We ran r2SCAN+rVV10 on Sb2S3 (P21/m) and found that its net magnetization is 0.00 Bohr magnetons per atom.
We ran HSE on CeNCl (P4/nmm, tetragonal) and found that its calculated smallest direct gap is 2.58 eV.
We ran PBE0 on TaLiOF4 (Imm2, orthorhombic) and found that its formation energy from the elements is -3.29 eV/atom.
We ran a learned potential, Reuss's bound at 300 K, on a structure that the potential relaxed and DFT didn't on GaZn2Ir5B2 (P4/mbm, tetragonal) and found that its Reuss bulk modulus at room temperature from a machine-learning interatomic potential is 242.2 GPa.
We ran r²SCAN on NaBO2 (P21/c, monoclinic) and found that its formation energy from the elements is -2.39 eV/atom. As measured, NaBO2 (R-3c) has a formation enthalpy of -977 kJ/mol (298 K).
We ran r2SCAN+rVV10 on Ag2BaSe2 (I4/mmm, tetragonal) and found that its mean atomic volume is 24.5 Å^3/atom.
We ran r2SCAN with independent particles and HSE06's gap, where absorption reaches 1 per μm on Sn2BrF3 (P213) (remark: by direct transitions alone, 0.03 eV above the indirect gap) and found that its E(α = 1 μm⁻¹) is 4.11 eV.
When Zn2KRb2F7 (I4/mmm, tetragonal) is calculated with r2SCAN+rVV10 (remark: without LO-TO splitting), the top zone-centre optical mode is 461 cm-1.
We ran GGA-PBE on OsZr3 (Fm-3m, cubic) and found that its formation energy from the elements is -0.15 eV/atom.
When LaNi4Cu (P-6m2) is calculated with r²SCAN, the mean atomic volume is 14.2 Å^3/atom.
We ran a learned potential, which relaxed it where DFT didn't on GaCs2IO6 (P-3m1, trigonal) and found that its volume after relaxation with a machine-learning potential only is 18.24 Å^3/atom, its formation energy of the structure optimised solely with a machine-learnt potential is -1.362 eV/atom and its E_hull (ML potential only, no DFT relaxation) is 87 meV atom⁻¹.
We ran a learned potential, quasi-harmonic to first order, on a structure that the potential relaxed and DFT didn't on Al4Cu2Mo (I4/mmm, tetragonal) and found that its thermal expansion coefficient along the c axis at room temperature from a machine-learned potential is 10.8 10⁻⁶/K.
When Li2Si4O9 (P42, tetragonal) is calculated with r2SCAN+rVV10, the mean atomic volume is 12.4 Å^3/atom.
When BeLiSi (P-6m2, hexagonal) is calculated with r²SCAN, the ρ is 1.91 g/cm^3, the E_compound − E_competing phases is 94 meV atom⁻¹, the atomization energy per atom is 3.40 eV/atom and the N(E_F) is 0.17 per eV per atom.
When MnF4 (P4332, cubic) is calculated with r2SCAN+U, the net magnetization is 0.60 Bohr magnetons per atom.
We ran the Bethe-Salpeter equation (on r2SCAN's bands) on Cr2Na2O7 (C2/m, monoclinic) and found that its BSE binding energy of the lowest singlet exciton is 2.775 eV, its splitting between the lowest singlet and the lowest bright exciton is 697 meV, its total oscillator strength of the first bright excitonic transition is 0.67 per nm³ and its E(S_1) − E(T_1) is 371.7 meV.
When MoCaBa3O7 (P21/m, monoclinic) (gap: G0W0, wavelength: 589, thickness: 500) is calculated with r2SCAN with independent particles and G0W0's gap, where absorption reaches 1 per μm, the E(α = 1 μm⁻¹) is 3.96 eV.
When BeNbB (I41md, tetragonal) is calculated with r2SCAN, Reuss's bound at 300 K, the r2SCAN Reuss-averaged bulk modulus at room temperature is 226.8 GPa.
When Au2YSi2 (I4/mmm, tetragonal) is calculated with PBEsol, Reuss's bound at 300 K, the PBEsol-calculated K_Reuss at room temperature is 121 GPa.
We ran HSE on SrO2H2 (Pnma, orthorhombic) and found that its calculated band gap is 5.92 eV.
We ran r²SCAN on WKSbO6 (Imma, orthorhombic) and found that its calculated Kane parameter E_p for the transition across the lowest direct bandgap is 0.12 eV.
When PtPdCsSe3 (C2/m, monoclinic) is calculated with r2SCAN with spin-orbit coupling, the spin splitting at the top of the valence band with the r2SCAN meta-GGA is 0.000 meV, the Rashba parameter at the VBM (r2SCAN) is 0.00 eV Å, the CBM spin splitting (r2SCAN) is 0.000 meV, the r²SCAN conduction-band-edge Rashba constant is 0.00 eV Å and the valence-band-edge valley splitting calculated with r²SCAN is 0.000 meV.
We ran r2SCAN+rVV10 on CoSeCl (Pmmn, orthorhombic) and found that its mean atomic volume is 18.9 Å^3/atom.
We ran HSE on Hf2Sc3Cs3S10 (Cm, monoclinic) and found that its calculated band gap is 2.61 eV.